Computed values

Si on Hf's site next to Zr on Hf's site in monoclinic HfO2 in P21/c (charge +1, spin 1/2, about C1 symmetry, nucleus: O with 3 Hf at 2.04 to 2.14 Å, 2.7 Å from the atom with the most spin) was studied in HSE06, where its integrated p spin density inside the atomic PAW sphere equals 0.026 electrons.

The Be–Mg complex (Be_Si–Mg_Si) in 4H-SiC (hexagonal–hexagonal Si site pair, spin magnetic moment 1 μB at charge -1 and 0 μB at charge -2, in a higher-lying local minimum at charge -2) was studied in HISS (remark: the spin is unsure), where its configuration coordinate displacement ΔQ for the -1/-2 transition equals 0.87 amu^½ Å and its largest atomic displacement between the -1 and -2 charge states equals 0.09 Å.

Within CCSD(T)//ωB97X-D3(BJ), gas-phase ligand exchange between ReF6 and AlCl3 to form ReClF5 and AlCl2F (remark: not checked against measurements; strong spin-orbit coupling is left out) is found to have a ΔHr(T = 298 K) of -24.6 kJ mol⁻¹.

A free-standing 1.17 nm thick (112) film of Al3Hf in I4/mmm (D022 structure, 5 atomic layers, 300 K, current along [11-1]) was studied in r2SCAN (remark: not checked against measurements), where its Sharvin conductance per unit width equals 6.42 G₀/nm, its ballistic electrical conductance divided by cross-section area equals 0.423 ×10¹⁵ S/m², its Sharvin conductance per unit area relative to the bulk value equals 0.873 and its conductivity relative to bulk at the same constant relaxation time equals 0.561.

Within r²SCAN molecular dynamics, one impact of a neutral 15 eV Ar atom on amorphous SiO2 with 4.1 Si-CH3 per nm² (incident along the normal, aimed at a point 0.1 Å from the highest Si atom, on a line that passes 1.28 Å from H 1.7 Å above the top and 1.40 Å from C 0.8 Å above the top, slab at 0 K, depths below the host's highest atom, negative above it) (remark: one trajectory, not a mean; a learned potential made the glass) is found to have a projectile dNN (t = 46.3 fs) of 1.79 Å, a projectile dNN (t = 68.8 fs) of 2.46 Å, a projectile dNN (t = 86.8 fs) of 3.29 Å, a projectile dNN (t = 104.5 fs) of 2.90 Å, a projectile dNN (t = 139 fs) of 2.92 Å and a projectile dNN (t = 155.5 fs) of 3.41 Å.

an extra Si atom in amorphous Ni50Ta50 (relaxed from the largest voids, mean over sites) was studied in r2SCAN (remark: not checked against measurements; a learned potential made the glass; other atoms move most in some hops), where its E_sol at the TS of the minimum-barrier hop (vs. bulk Si) equals 0.45 eV.

A Co-on-Y substitution (Co_Y) in rhombohedral YOF in R-3m (μi = μi(pure element) for every species) was studied in HSE06 (remark: a hybrid suits this metal reservoir poorly; not checked against measurements), where its formation energy for EF in the middle of the band gap equals 6.55 eV, its defect charge state q (EF at midgap) equals -1 e, its ΔEf(q = +1) with the Fermi energy at the VBM equals 6.33 eV, its ΔEf(q = 0) with the Fermi energy at the VBM equals 7.39 eV, its ΔEf(q = -1) with the Fermi energy at the VBM equals 9.87 eV and its ΔEf(q = -2) with the Fermi energy at the VBM equals 15.35 eV.

Within r2SCAN, a Ga atom (with a share of the trapped electrons; neighbours O at 1.84, 1.92 and 1.99 Å; nearest metal In at 2.58 Å; 4.33 Å from the defect) at interstitial H (charge -1; as a hydroxyl; nearest metals Ga at 2.4 Å, In at 2.7 Å, Ga at 2.8 Å, Ga at 3.1 Å and Ga at 3.2 Å) in amorphous In-Ga oxide (In:Ga = 1:2) (remark: a learned potential made the glass; metals trap two of the electrons, and in HSE06 such forms are almost never as stable as charge +1; includes a lasting rearrangement of the glass) is found to have an additional s electron count in the atom's sphere compared with its defect-free value of 0.16.

A free-standing 2.2 nm thick (100) film of TaN in Fm-3m (10 atomic layers, 300 K, current along [001]) was studied in PBEsol + non-self-consistent spin-orbit coupling on rescaled r²SCAN geometries (remark: not checked against measurements), where its Sharvin conductance per unit width equals 26.8 G₀/nm, its ballistic electrical conductance divided by cross-section area equals 0.950 ×10¹⁵ S/m², its Sharvin conductance per unit area relative to the bulk value equals 0.673 and its conductivity relative to bulk at the same constant relaxation time equals 0.489.

Within r²SCAN+rVV10, a C atom (in CH3Zn; bonded to 3 H and Zn) of reacted ZnMe2 (split into CH3Zn (on Mo) and CH3 (on Mo)) on clean (110) surface of molybdenum (at a coverage of 0.89/nm²) (remark: other products may be lower) is found to have a length of the C–H bond of 1.09 Å, a length of the C–Zn bond of 1.95 Å and a height above the topmost non-hydrogen atom of the adsorbate-free surface of 4.1 Å.

Within r²SCAN+rVV10 on rev-vdW-DF2 geometries, an ordered monolayer of the carboxylic acid C11H5F17O2 (R-COOH → RCOO* + ½ H2, R = 1H,1H,2H,2H-perfluorodecyl) on bare WC(0001), ending in W (areal density 3.42 nm⁻², 1-molecule supercell) (remark: not checked against measurements; a carboxylate has bent over, and binds through its carbon too) is found to have a ΔE_rxn per molecule (vs uncoated surface + gas, negative if favourable) of -2.67 eV.

Within PBEsol, In migration by the interstitial mechanism in cubic Sc2O3 in Ia-3 (path: the lowest for long-range travel, charge +3) (remark: a rival form or path lies close; not checked against measurements) is found to have a lowest principal value of the migration dipole tensor, P_saddle − ⟨P_ground⟩ with the ground state averaged over its orientations (positive when it dilates the lattice) of 5.6 eV, a middle eigenvalue of ΔP = P_saddle − ⟨P_ground state⟩, with ⟨ ⟩ the average over orientations (positive for lattice expansion) of 8.7 eV and a maximum eigenvalue of the elastic dipole difference P_saddle − ⟨Pgs⟩, with ⟨ ⟩ the average over orientations (positive = expansive) of 11.2 eV.

Be migration by the vacancy mechanism in NbC in Fm-3m (on Nb's site, paired with a vacancy of Nb) was studied in optB86b-vdW on r²SCAN geometries (remark: not checked against measurements), where its solute–vacancy binding energy (positive = attractive) equals -0.15 eV.

Within r2SCAN, an O atom (bonded to 1 In and 3 Ga; 3.23 Å from the defect) at interstitial H (charge +1; as a hydroxyl; nearest metals Ga at 2.6 Å, Ga at 2.6 Å, In at 2.7 Å, Zn at 2.8 Å and Ga at 2.8 Å) in amorphous In-Ga-Zn oxide (In:Ga:Zn = 2:3:1) (remark: not checked against measurements; a learned potential made the glass; includes a lasting rearrangement of the glass; without the cell's charged background, about 0.2 eV higher per unit of positive charge; with the core hole its sign may differ) is found to have an initial-state contribution to the O 1s binding energy shift from the average over O atoms in the defect-free film of -0.14 eV and an O 1s binding energy shift without final-state effects, relative to the same atom in the absence of the defect of -0.03 eV.

A top Hf atom (originally bonded to 6 F; already out on the surface, 6.3 Å from its lattice site) carrying 2 C2H5 (the surface has 2 F fewer) on fluorinated (-111) facet of m-HfO2 carrying 18.3 F per square nanometre (rebuilt surface, 1.31 nm² simulation cell) was studied in r²SCAN+rVV10 (remark: the surface has many rebuilt forms, and lower ones may exist; the surface is metastable, as it has a lower form), where its Bader net atomic charge (NAC) of Hf equals 2.57 e, its Q_Bader(ligands, total) equals -1.03 e, its outward displacement of the Hf atom equals 0.07 Å, its length of the shortest bond between Hf and a surface atom equals 2.19 Å and its number of unbroken bonds between the Hf atom and the surface equals 3.

An O atom (bonded to 3 In; 2.90 Å from the defect) at interstitial H (charge -1; as H on metal; nearest metals In at 1.9 Å, In at 2.0 Å, In at 2.8 Å, In at 3.0 Å and In at 3.3 Å) in amorphous In2O3 was studied in r2SCAN (remark: not checked against measurements; a learned potential made the glass; usually not the lowest form at this charge; without the cell's charged background, about 0.2 eV higher per unit of positive charge; with the core hole its sign may differ), where its initial-state contribution to the O 1s binding energy shift from the average over O atoms in the defect-free film equals -0.06 eV and its O 1s binding energy shift without final-state effects, relative to the same atom in the absence of the defect equals -0.18 eV.

Pb-doped Si3Ge (P-4m2, 2.08% of Si sites substituted, 7.5×10²⁰ cm⁻³) (ordered alloy, neutral dopants (periodic supercell), site neighbored by 2 Si and 2 Ge, pristine r2SCAN lattice, site symmetry mm2, spin-orbit coupling excluded) was studied in HSE06 on r²SCAN geometries (remark: not checked against measurements; another form is close in energy, and other methods may prefer it), where its electron–dopant scattering potential (rms matrix element × cell volume) for states 0.57 Å⁻¹ apart and 0.21 eV from the band edge equals 39 eV Å³.

Within r²SCAN+rVV10, a Pca2_1 ZrO2 (111) slab in vacuum (6 cation layers) (P along c, 1 × (+OH⁻ positive face, +H⁺ negative face), 2 Gd-for-Zr substitution and 1 V_O per 46 Å² surface cell, dopants in the first cation layer at the P-tail face) (remark: not checked against measurements; includes a lasting rearrangement of the host; sensitive to the arrangement of H; the k-mesh can miss a band edge; 4f levels left out) is found to have an ionization energy at the positive polar face of 6.53 eV, an ionisation energy I of the surface with negative bound charge of 5.36 eV, a χ (P⁺ surface) of 2.51 eV, an electron affinity of the negative polar surface of 1.33 eV and a theoretical band gap (counting any surface states) of 4.02 eV.

Within r2SCAN, an O atom (bonded to 3 In at 2.04 to 2.14 Å) in In-Ga-Zn oxide (amorphous, 2:1:2 metal atomic ratio) (pristine structure from quench run 5) (remark: such values missed their lab check; a learned potential made the glass) is found to have an oxygen-17 quadrupolar coupling C_Q of 2.32 MHz and an electric field gradient asymmetry parameter of 0.23.

An O vacancy holding one H (charge 0; as H on metal; the missing O was bonded to 3 Ga; nearest metals Ga at 1.7 Å, Ga at 2.2 Å, Ga at 2.4 Å, Ga at 3.1 Å and Zn at 3.5 Å) in amorphous Ga-Zn mixed oxide with a molar Ga-to-Zn ratio of 5:1 was studied in HSE06 (remark: not checked against measurements; a learned potential made the glass), where its energy above the average of the two neighbouring charge states (positive values indicate a form that is never stable) equals 0.57 eV.

Within r²SCAN+rVV10, initially clean anatase TiO2(001) after adsorption of 0.8 HF/nm² (surface unit cell of 1.28 nm²) (remark: a rebuilt layer, which a real surface needn't reach; from a provisional projection; the starting surface has a lower form) is found to have a baseline mean ICOHP per surviving O–Ti back bond, prior to modification, surface O that goes on to bond 1 added H of -7.91 eV and an average O-Ti back-bond ICOHP after surface modification (unbroken bonds, surface O with 1 added H) of -6.46 eV.

Within HSE06, a Ge-on-Zn substitution (Ge_Zn) in cubic Zn7MgSe8 in F-43m (alloy with ordered site occupancy, 4b crystallographic site with 4 adjacent selenium atoms, 2.47 Å away on average) (remark: a further charge may be stable) is found to have a max. stable charge state q of 2 e and a lower end of the stable charge-state range of 0.00 e.

A Si atom (bonded to H and 3 Cl, and to N of the surface) of intact adsorbed SiHCl3 on clean (0001) surface of β-Si3N4 (at a coverage of 0.67/nm²) was studied in r²SCAN ΔSCF on r²SCAN+rVV10 geometries (remark: not checked against measurements; the surface is metastable, as it has a lower form; at best metastable, as a reacted form is lower), where its initial-state effect on the silicon 2p3/2 binding-energy shift with respect to Si bound to H and 3 Cl in gas-phase SiHCl3 equals 1.56 eV.

Within HSE06, the N–N complex (N_O–N_O) in rutile SnO2 in P4_2/mnm (charge +1, spin 1/2, about C1 symmetry, nucleus: Sn with 5 O at 2.05 to 2.10 Å and 1 N at 2.17 Å, 2.95 Å from the atom with the most spin) (remark: this charge is never the stable one; the isotropic part lacks core polarization) is found to have an isotropic component of the tin-119 hyperfine tensor of -450 MHz and an anisotropic part (A∥ − a)/2 of the ¹¹⁹Sn hyperfine interaction of -25.4 MHz.